Computed values

Task: estimate the PBEsol ΔSCF on r2SCAN geometries result for a calcium–silicon defect pair (CaAl–SiAl) in wurtzite AlN (charge 0, atom: Ca with 5 N at 2.18 to 2.95 Å, part of the defect) (remark: such values missed their lab check, which had only other elements).
Answer: core-level Ca 2p binding-energy shift (relative to Ca on Al's site at charge -1) 0.58 eV

Task: estimate the r2SCAN ΔSCF result for a calcium–tantalum defect pair (CaHf–TaHf) in m-HfO2 (charge -1, atom: Ca with 7 O at 2.20 to 2.40 Å, part of the defect) (remark: such values missed their lab check, which had only other elements).
Answer: core-level Ca 2p binding-energy shift (relative to Ca on Hf's site at charge -2) 0.33 eV, initial-state part of the Ca 2p shift (relative to Ca on Hf's site at charge -2) 0.33 eV and final-state (screening) part of the Ca 2p shift (relative to Ca on Hf's site at charge -2) 0.00 eV

Task: estimate the r2SCAN ΔSCF result for a calcium–gallium defect pair (Ca_Ga–Ga_i) in wurtzite GaN (P63mc, no. 186) (charge +2, atom: Ca with 6 N at 2.09 to 2.65 Å and 5 Ga at 2.48 to 2.63 Å, part of the defect) (remark: such values missed their lab check, which had only other elements).
Answer: core-level Ca 2p binding-energy shift (relative to Ca on Ga's site at charge -1) 1.29 eV, initial-state part of the Ca 2p shift (relative to Ca on Ga's site at charge -1) 1.65 eV and final-state (screening) part of the Ca 2p shift (relative to Ca on Ga's site at charge -1) -0.36 eV